ordered Hf0.5Zr0.5O2 [Pc, #7], Sr_{Hf}–Si_{Hf} complex, polar orthorhombic phase, Hf and Zr in alternate (001) planes, charge -1, spin 1/2, about C1 symmetry, nucleus: Zr with 7 O at 2.06 to 2.34 Å, 2.15 Å from the atom with the most spin / DD-PBE0 on HSE06 geometries (remark: this charge is never the stable one) / quadrupole coupling eQVzz/h of ⁹¹Zr 33.9 MHz / net spin on the atom (in its Voronoi cell) 0.004 electrons
monoclinic ZrO2 [P21/c], Hf on Zr's site next to interstitial O, charge -1, spin 1/2, about C1 symmetry, nucleus: Zr with 8 O at 2.07 to 2.33 Å, 2.11 Å from the atom with the most spin / HSE06 (remark: this charge is never the stable one) / quadrupole coupling eQVzz/h of ⁹¹Zr 25.4 MHz / field-gradient asymmetry η 0.18 / net spin on the atom (in its Voronoi cell) -0.018 electrons / net s spin on the atom (in its PAW sphere) -0.004 electrons / net p spin on the atom (in its PAW sphere) -0.001 electrons / net d spin on the atom (in its PAW sphere) -0.014 electrons